r²SCAN+rVV10 gives Br2F5 [#2] a nearest neighbours (Br–F) of 1.75 Å.
r2SCAN gives VCr3Rh4 [#139] a nearest neighbours (Cr–Rh) of 2.62 Å and a nearest neighbours (V–Rh) of 2.62 Å.
r2SCAN gives NiRuPt2 [#139] a nearest neighbours (Ni–Ru) of 2.68 Å and a nearest neighbours (Pt–Pt) of 2.68 Å.
r2SCAN gives Ce2PH2I [#164] a nearest neighbours (Ce–H) of 2.38 Å, a nearest neighbours (Ce–P) of 2.95 Å and a nearest neighbours (H–I) of 3.27 Å.
r²SCAN+rVV10 gives Rb2GaSb2 [#62] a nearest neighbours (Ga–Sb) of 2.57 Å and a nearest neighbours (Rb–Sb) of 3.59 Å.
r²SCAN+rVV10 predicts that Rb2ThUS6 [#14] has a nearest neighbours (U–S) of 2.54 Å, a nearest neighbours (Th–S) of 2.74 Å and a nearest neighbours (Rb–S) of 3.44 Å.
r²SCAN+U+rVV10 predicts that AlCrO2Cl2 [#25] has a nearest neighbours (Al–O) of 1.92 Å, a nearest neighbours (Cr–O) of 1.94 Å, a nearest neighbours (Al–Cl) of 2.30 Å and a nearest neighbours (Cr–Cl) of 2.32 Å.
r2SCAN predicts that Ti4Fe [#87] has a nearest neighbours (Ti–Fe) of 2.56 Å.
r2SCAN predicts that Sc4Cu2ZnAl [R-3m] has a nearest neighbours (Sc–Zn) of 2.80 Å, a nearest neighbours (Sc–Cu) of 2.81 Å and a nearest neighbours (Sc–Al) of 2.88 Å.
r2SCAN predicts that BaIn6Ge2 [#123] has a nearest neighbours (Ge–Ge) of 2.54 Å, a nearest neighbours (In–Ge) of 2.97 Å, a nearest neighbours (In–In) of 3.28 Å and a nearest neighbours (Ba–Ge) of 3.52 Å.
r2SCAN gives Y2Mn3RuGe4 [#115] a nearest neighbours (Mn–Ge) of 2.46 Å, a nearest neighbours (Ru–Ge) of 2.46 Å and a nearest neighbours (Y–Ge) of 3.12 Å.
r2SCAN gives Ca2AgGa4Al3 [P-4m2] a nearest neighbours (Ga–Al) of 2.49 Å, a nearest neighbours (Ag–Ga) of 2.63 Å and a nearest neighbours (Ca–Ga) of 3.24 Å.
r²SCAN+U predicts that CaCuF4 [#30] has a nearest neighbours (Cu–F) of 1.85 Å and a nearest neighbours (Ca–F) of 2.19 Å.
r2SCAN predicts that Sc5PtAg4 [#123] has a nearest neighbours (Sc–Pt) of 2.85 Å and a nearest neighbours (Sc–Ag) of 2.94 Å.
r2SCAN gives CuPO4 [#14] a nearest neighbours (P–O) of 1.53 Å and a nearest neighbours (Cu–O) of 1.82 Å.
r2SCAN gives ScAuSi [#11] a nearest neighbours (Au–Si) of 2.49 Å and a nearest neighbours (Sc–Si) of 2.73 Å.
r2SCAN gives HfNi4Rh [#216] a nearest neighbours (Ni–Ni) of 2.34 Å, a nearest neighbours (Hf–Ni) of 2.77 Å and a nearest neighbours (Ni–Rh) of 2.77 Å.
r2SCAN gives SrLa3V4O16 [P-4m2] a nearest neighbours (V–O) of 1.70 Å, a nearest neighbours (La–O) of 2.47 Å and a nearest neighbours (Sr–O) of 2.51 Å.
r²SCAN+rVV10 predicts that CsRaPSe4 [#11] has a nearest neighbours (P–Se) of 2.19 Å, a nearest neighbours (Ra–Se) of 3.33 Å and a nearest neighbours (Cs–Se) of 3.68 Å.
r2SCAN gives Mg8Ir2In [#12] a nearest neighbours (Mg–Ir) of 2.58 Å and a nearest neighbours (Mg–In) of 3.02 Å.
r²SCAN+rVV10 gives BaSnAsO [#186] a nearest neighbours (Sn–O) of 2.02 Å, a nearest neighbours (Sn–As) of 2.71 Å and a nearest neighbours (Ba–O) of 2.72 Å.
r2SCAN gives NiZr2S4 [#227] a nearest neighbours (Ni–S) of 2.21 Å and a nearest neighbours (Zr–S) of 2.58 Å.
r2SCAN gives Pd7Zn [#139] a nearest neighbours (Pd–Pd) of 2.72 Å and a nearest neighbours (Pd–Zn) of 2.72 Å.
r2SCAN gives SrThV2O8 [#119] a nearest neighbours (V–O) of 1.71 Å, a nearest neighbours (Th–O) of 2.41 Å and a nearest neighbours (Sr–O) of 2.48 Å.